Simulation summary

With HSE06 hybrid DFT, we obtain for an added Hf atom (bonded to 6 O at 2.02 to 2.17 Å; 2.0 Å into the amorphous InGaZn4O7 from the interface) at Hf on Zn's site with added H (charge +3; 3.5 Å into the amorphous InGaZn4O7 from the interface) in a stack of amorphous HfO2 on amorphous InGaZn4O7 (remark: one small model of the interface; includes a wider rearrangement of the stack) an IAO partial charge on Hf in the ground state of 1.51 e.
Calculations on a Hf atom (bonded to 6 O at 2.04 to 2.20 Å; 2.4 Å from the defect's centre; 1.3 Å into the amorphous HfO2 from the interface) at an O vacancy (charge 0; 0.7 Å into the amorphous In3GaZn2O8 from the interface) in a stack of non-crystalline HfO$_2$ layer over a non-crystalline In$_3$GaZn$_2$O$_8$ underlayer with HSE06 hybrid DFT (remark: one small model of the interface) yield an IAO partial charge on Hf in the ground state of 1.47 e.